DFT results

Calculations on Pd2CuAs (palladium copper arsenide) (space group Fm-3m, no. 225) with rev-vdW-DF2 yield a density of states within about 0.4 eV of the Fermi level of 0.429 states/eV per atom.
With GAM, we obtain for substitutional Cu on the Pd site (CuPd) (8-fold site) in Ba-Pd compound BaPd5 (space group P6/mmm, no. 191) (sublattice concentration 1/30) a density of states within about 0.4 eV of the Fermi level of 0.867 states/eV per atom.
With r2SCAN meta-GGA, we obtain for neutral antisite Pt on the Ge sublattice (PtGe) in CaPt4Ge2 (calcium platinum germanide) (space group P4_2/mnm, no. 136) (simulation box of 28 atoms) a density of states within about 0.4 eV of the Fermi level of 0.411 states/eV per atom.
With DFT (PBEsol), we obtain for La5YAs6 (lanthanum yttrium arsenide) (space group C2/m, no. 12) a density of states within about 0.4 eV of the Fermi level of 0.183 states/eV per atom, a shear modulus (Hill average) of 43.20 GPa, a Young's modulus (Hill average) of 108.2 GPa, a Poisson's ratio (Hill average) of 0.252, a longitudinal speed of sound in a polycrystal of 4.599 km/s and a transverse speed of sound in a polycrystal of 2.649 km/s.
Calculations on Ni2PO5 (space group Fddd, no. 70) with HSE06 hybrid DFT yield a density of states within about 0.4 eV of the Fermi level of 0.089 states/eV per atom and a largest spin moment on one atom of 1.506 μB.
Calculations on substitutional Al on the Mg site (AlMg) (next to 6 Mg and 8 Zn) in Mg-Pt-Zn compound Mg5PtZn4 (space group P4/mmm, no. 123) (sublattice concentration 1/20) with HSE06 hybrid DFT (remark: doubtful) yield a density of states within about 0.4 eV of the Fermi level of 0.255 states/eV per atom.
Calculations on substitutional As on the Si site (AsSi) (site 4 of 4) in NbW3Si8 (niobium tungsten silicide) (space group P4/mmm, no. 123) (sublattice concentration 1/32) with HSE06 hybrid DFT yield a density of states within about 0.4 eV of the Fermi level of 0.150 states/eV per atom.
With optB86b-vdW, we obtain for TiWB2 (space group Amm2) a density of states within about 0.4 eV of the Fermi level of 0.229 states/eV per atom.